formula, space group, case, functional, remark, result
Mg5Sc3, I4/mmm, "(100) surface, 7.5 Å film", DFT-PBEsol, -, DOS within ~0.2 eV of E_F 1.224 states/eV per atom
Ta6RhPt5(001) surface, "Immm, no. 71", 17.8 Å slab, DFT (r2SCAN), -, DOS within ~0.2 eV of E_F 0.680 states/eV per atom
HfTi3C2N2, R3m, -, DFT (r2SCAN), -, DOS within ~0.2 eV of E_F 0.318 states/eV per atom
Sc7Rh2Se2, -, "(010) thin film, ~14 Å thick, indexed on the ordered crystal's axes", DFT-PBEsol, -, DOS within ~0.2 eV of E_F 0.974 states/eV per atom
NiBi2O6(001) surface, "P42/mnm, no. 136", 4.9 Å slab, DFT (r2SCAN), -, DOS within ~0.2 eV of E_F 0.579 states/eV per atom; spin polarization around the Fermi energy -99.87 %; largest on-site spin moment 0.485 μ_B
AgCuSb(001) surface, "P4/nmm, no. 129", 12.6 Å slab, DFT-PBEsol, doubtful, DOS within ~0.2 eV of E_F 0.441 states/eV per atom
Mg2Lu Laves phase(10-10) surface, -, 10.2 Å slab, hybrid DFT (HSE06), -, DOS within ~0.2 eV of E_F 0.674 states/eV per atom
Cu5Al4(110) surface, "I4/mmm, no. 139", 5.6 Å slab, HISS, doubtful, DOS within ~0.2 eV of E_F 0.270 states/eV per atom
Pd8Au3, -, "(100) film, about 8 Å thick ({510} on the underlying cubic axes), with Ag for the outermost Pd", DFT (r2SCAN), -, DOS within ~0.2 eV of E_F 1.091 states/eV per atom
LaIrAl3(100) surface, "I4mm, no. 107", 8.6 Å slab, DFT (r2SCAN), doubtful, DOS within ~0.2 eV of E_F 0.590 states/eV per atom
PdZrSb2, -, "(100) film, about 8 Å thick (on the ordered crystal's own axes)", mBEEF, -, DOS within ~0.2 eV of E_F 0.640 states/eV per atom
Sn4SbP2(10-11) surface, "R-3m, no. 166", 10.5 Å slab, WC, -, DOS within ~0.2 eV of E_F 0.411 states/eV per atom
Mg4IrRh3, "R-3m, no. 166", -, OFR2, -, DOS within ~0.2 eV of E_F 0.718 states/eV per atom
ZrCuAl(10-10) surface, "P-62m, no. 189", 11.3 Å slab, DFT (r2SCAN), -, DOS within ~0.2 eV of E_F 0.752 states/eV per atom
TaMo3CN(100) surface, "Imm2, no. 44", 4.3 Å slab, DFT (r2SCAN), -, DOS within ~0.2 eV of E_F 0.598 states/eV per atom
La2PtSi2(010) surface, "C2/m, no. 12", 6.4 Å slab, hybrid DFT (HSE06), -, DOS within ~0.2 eV of E_F 0.580 states/eV per atom
SrAg2AlSe4(001) surface, "I222, no. 23", 11.7 Å slab, SG4, -, DOS within ~0.2 eV of E_F 0.316 states/eV per atom
SrCu3, -, "(11-20) thin film, approximately 10 Å thick", hybrid DFT (HSE06), doubtful, DOS within ~0.2 eV of E_F 0.420 states/eV per atom
V9Ir, "C2/m, no. 12", -, HSEsol+SOC, -, DOS within ~0.2 eV of E_F 0.865 states/eV per atom
GaSnBi, -, "(110) thin film, thickness ≈ 12 Å, Al substituted for the outermost Ga", vdW-DF, doubtful, DOS within ~0.2 eV of E_F 0.467 states/eV per atom
Zr2MoGe2(100) surface, "P4/mbm, no. 127", 6.8 Å slab, rev-vdW-DF2, -, DOS within ~0.2 eV of E_F 1.032 states/eV per atom
TiMoC, -, "(11-20) film, about 8 Å thick, with Zr for the outermost Ti", DFT-PBEsol, -, DOS within ~0.2 eV of E_F 0.770 states/eV per atom
TaRu2Ge, I4/mmm, "(100) surface, 4.1 Å film", DFT-PBEsol, -, DOS within ~0.2 eV of E_F 0.851 states/eV per atom
Ta3WRu2, -, "(101) thin film, approximately 9 Å thick, {310} in cubic notation, with platinum replacing the outermost ruthenium", DFT (r2SCAN), -, DOS within ~0.2 eV of E_F 0.751 states/eV per atom
Y6P5As, C2/m, "(010) surface, 6.0 Å film", DFT (r2SCAN), -, DOS within ~0.2 eV of E_F 0.338 states/eV per atom
RhPt2Al4(0001) surface, "R-3m, no. 166", 13.7 Å slab, HSE12s, -, DOS within ~0.2 eV of E_F 0.109 states/eV per atom
ZrWCoSi2, "I-4m2, no. 119", -, BLYP, -, DOS within ~0.2 eV of E_F 0.867 states/eV per atom; spin polarization around the Fermi energy -31.48 %; largest on-site spin moment 0.826 μ_B
CaAuZn3, Cmcm, "(110) surface, 20.5 Å film", vdW-DF3-opt2, -, DOS within ~0.2 eV of E_F 0.477 states/eV per atom
PdNi3GeSi, "P3m1, no. 156", -, DFT-PBEsol, -, DOS within ~0.2 eV of E_F 0.552 states/eV per atom; VRH shear modulus G 57.11 GPa; isotropic Young's modulus in the Voigt–Reuss–Hill (VRH) scheme 156.6 GPa; single-crystal elastic constant C11 315.7 GPa; single-crystal elastic constant C12 206.9 GPa; single-crystal elastic constant C13 139.7 GPa
CeHg, "Pm-3m, no. 221", -, r2SCAN+SOC, -, DOS within ~0.2 eV of E_F 1.327 states/eV per atom; largest on-site spin moment 1.121 μ_B; maximum magnitude of the site-projected orbital moment 0.216 μ_B
SrPdAl3, "I4mm, no. 107", -, optB88-vdW, -, DOS within ~0.2 eV of E_F 0.442 states/eV per atom
Yb3Co(100) surface, "Pnma, no. 62", 14.3 Å slab, DFT (r2SCAN), doubtful, DOS within ~0.2 eV of E_F 7.314 states/eV per atom